Simulation summary

MoSi2-type Zr2Pd (I4/mmm) / GGA-PBE / net magnetic moment 0.00 μB per atom
NiTeO4 (P21212) / r2SCAN+U / net magnetic moment 0.00 μB per atom
Co₂SnSe₄ (P-42m, tetragonal) / r2SCAN meta-GGA / net magnetic moment 0.00 μB per atom
NaMnO₄ (sodium permanganate) (P3₁21, trigonal) / GGA-PBE / net magnetic moment 0.00 μB per atom
KSH (P21/m) / r2SCAN+rVV10 / net magnetic moment 0.00 μB per atom
NaCuSnSe₂ (P4/nmm, tetragonal) / HSEsol / net magnetic moment 0.00 μB per atom
Tl4TiSe4 (P21/c) / r2SCAN+rVV10 / net magnetic moment 0.00 μB per atom
murdochite-type Ni6MnO8 (Fm-3m) / r2SCAN+U / net magnetic moment 0.20 μB per atom